We ran r2SCAN+rVV10 on a single Ir adatom on Ti(0001) under 3% of biaxial compression (remark: not checked against measurements; probably depends on the cell's size; the clean slab's structure differs between functionals) and found that its adatom migration barrier for hopping in the most favourable direction is 0.289 eV.
When a single Al atom adsorbed on Rh(110) is calculated with r2SCAN+rVV10 (remark: this method missed its lab check on barriers; the slab's magnetism may be an artefact), the adatom migration barrier for hopping in the most favourable direction is 0.221 eV, the hopping barrier in the direction with the second-lowest diffusion barrier is 1.433 eV and the Ea for exchange with a surface atom is 0.502 eV.
When a single Pd_ad on clean NiSi(010) (standard Pnma setting, b shorter than a and c) is calculated with r2SCAN+rVV10 (remark: this method missed its lab check on barriers; a lower route may have been missed; probably depends on the cell's size; the thin slab distorts; the surface is metastable, as it has a lower form), the adatom migration barrier for hopping in the most favourable direction is 0.578 eV.
We ran r2SCAN+rVV10 on a single Os atom adsorbed on Zn(0001) (remark: this method missed its lab check on barriers; the adatom is partly embedded, or the surface buckles under it) and found that its adatom migration barrier for hopping in the most favourable direction is 1.114 eV.
When a single Ag atom adsorbed on Au(100) is calculated with r2SCAN+rVV10 (remark: this method missed its lab check on barriers), the adatom migration barrier for hopping in the most favourable direction is 0.607 eV and the Ea for exchange with a surface atom is 0.424 eV.
We ran rev-vdW-DF2 on a single Ru atom adsorbed on monolayer 1T-PtS2 (remark: the same calculation in r2SCAN+rVV10 missed its lab check on barriers; the adatom is metastable, as it's lower once it enters or rearranges the surface; it may sink or react before it hops; assumes that the spin changes freely along the path; functionals disagree on its spin) and found that its adatom migration barrier for hopping in the most favourable direction is 0.800 eV.
When a single In atom adsorbed on W(211) is calculated with DFT-PBEsol (remark: the same calculation in r2SCAN+rVV10 missed its lab check on barriers), the adatom migration barrier for hopping in the most favourable direction is 0.265 eV and the hopping barrier in the direction with the second-lowest diffusion barrier is 1.237 eV.
We ran rev-vdW-DF2 on a single Na adatom on bare tetragonal W2N(001), of the β-Mo2N type (remark: the same calculation in r2SCAN+rVV10 missed its lab check on barriers; the surface is metastable, as it has a lower form) and found that its adatom migration barrier for hopping in the most favourable direction is 0.140 eV.
We ran DFT-PBEsol on a single Sn atom adsorbed on Zr(0001) (remark: the same calculation in r2SCAN+rVV10 missed its lab check on barriers) and found that its adatom migration barrier for hopping in the most favourable direction is 0.052 eV.
When a single P atom adsorbed on Pd(111) is calculated with RPBE (remark: the same calculation in r2SCAN+rVV10 missed its lab check on barriers; the slab's magnetism may be an artefact), the adatom migration barrier for hopping in the most favourable direction is 0.251 eV.
We ran r2SCAN+rVV10 on an isolated Co adatom on the bare NiAl(110) surface (remark: this method missed its lab check on barriers) and found that its adatom migration barrier for hopping in the most favourable direction is 0.524 eV.
When an adsorbed Mg monomer on fully F-capped Si(111) (one F per topmost Si) is calculated with rev-vdW-DF2 (remark: the same calculation in r2SCAN+rVV10 missed its lab check on barriers; an idealized termination), the adatom migration barrier for hopping in the most favourable direction is 0.207 eV.
We ran rev-vdW-DF2 on a single nitrogen atom supported on bare α-Al2O3(0001) (remark: the same calculation in r2SCAN+rVV10 missed its lab check on barriers; assumes that the spin changes freely along the path) and found that its adatom migration barrier for hopping in the most favourable direction is 1.177 eV.
When a single Si atom adsorbed on Pt(111) is calculated with DFT-PBEsol (remark: the same calculation in r2SCAN+rVV10 missed its lab check on barriers), the adatom migration barrier for hopping in the most favourable direction is 0.343 eV.
We ran DFT-PBEsol on a single Co atom adsorbed on Ta(100) (remark: the same calculation in r2SCAN+rVV10 missed its lab check on barriers) and found that its adatom migration barrier for hopping in the most favourable direction is 1.301 eV.
When a single Ta adatom on Mo(110) under 3% of biaxial compression is calculated with RPBE (remark: not checked against measurements), the adatom migration barrier for hopping in the most favourable direction is 0.482 eV.
When an isolated Cl adatom on the bare GaAs(110) surface is calculated with HSE06//r2SCAN+rVV10 (remark: the same calculation in r2SCAN+rVV10 missed its lab check on barriers; the program warned about an electronic state), the adatom migration barrier for hopping in the most favourable direction is 0.554 eV and the hopping barrier in the direction with the second-lowest diffusion barrier is 0.937 eV.
We ran HSE06//r2SCAN+rVV10 on a single Cr adatom on monolayer h-BN (remark: the same calculation in r2SCAN+rVV10 missed its lab check on barriers) and found that its adatom migration barrier for hopping in the most favourable direction is 0.007 eV.
When a single Ni adatom on graphene under 1.5% of biaxial tension is calculated with r2SCAN+rVV10 (remark: this method missed its lab check on barriers), the adatom migration barrier for hopping in the most favourable direction is 0.297 eV.
We ran rev-vdW-DF2 on a single B adatom on bare RuAl(110) (remark: the same calculation in r2SCAN+rVV10 missed its lab check on barriers) and found that its adatom migration barrier for hopping in the most favourable direction is 1.691 eV.
When a single Ag atom adsorbed on Ir(100) is calculated with r2SCAN+rVV10 (remark: this method missed its lab check on barriers), the adatom migration barrier for hopping in the most favourable direction is 0.499 eV.
When a single Ta adatom on Mg(0001) is calculated with r2SCAN+rVV10 (remark: this method missed its lab check on barriers), the adatom migration barrier for hopping in the most favourable direction is 0.056 eV.
We ran HSE06//r2SCAN+rVV10 on a single C atom adsorbed on monolayer 1T-ZrS2 (remark: the same calculation in r2SCAN+rVV10 missed its lab check on barriers; the adatom is metastable, as it's lower once it enters or rearranges the surface; it may sink or react before it hops) and found that its adatom migration barrier for hopping in the most favourable direction is 1.563 eV.
We ran r2SCAN+rVV10 on a single Ir adatom on bare C54-TiSi2(001) (remark: this method missed its lab check on barriers; the search for paths was incomplete; a lower route may have been missed; a lower site may have been missed; the adatom is metastable, as it's lower once it enters or rearranges the surface; it may sink or react before it hops; a saddle lies slightly off the traced path; the thin slab distorts; the surface is metastable, as it has a lower form) and found that its adatom migration barrier for hopping in the most favourable direction is 0.584 eV.